First-principles data

formula & case & method & remark & log10 of the fractional coverage of physisorbed or chemisorbed intact molecules in equilibrium with the gas at 250 °C, not counting reactions \\
\hline
methylated amorphous SiO$_2$ with 2.8 Si-CH$_3$/nm² and 1.4 OH/nm² (model of SiOCH) & butanethiol adsorbed, lateral cell area 1.45 nm², under 10 Pa of gas & transition-state theory on rev-vdW-DF2//r²SCAN+rVV10 & not checked against measurements; one patch of a glass that a learned potential made; the slab may have a lower form & -6.5 \\